Calculations on monoclinic MgZn2(001) (No. 15) (thickness t = 12.1 Å) with r²SCAN yield a mean nearest-neighbor separation of 2.725 Å, a film thickness t from the outermost nuclear positions of 9.974 Å and a minimum atomic pair distance r_min of 2.700 Å.
With r²SCAN, we obtain for a manganese substitutional on iridium in L12 VIr3 (substituted fraction x = 1/24) a mean density of states in a window of roughly ±0.4 eV centred on EF of 0.601 states/eV per atom, a spin polarisation of the electronic states near the Fermi level of -14.95 %, a total spin magnetic moment of the cell of 1.989 μB and a maximum local spin moment of 3.217 μB.
With PBEsol, we obtain for rhombohedral Mg2Pd4AuBi(11-20) (No. 166) (thickness t = 11.3 Å) a mean density of states in a window of roughly ±0.2 eV centred on EF of 0.472 states/eV per atom.
With MS1, we obtain for orthorhombic Ag3AuS2(010) (No. 72) (thickness t = 12.7 Å) an IP of 4.85 eV.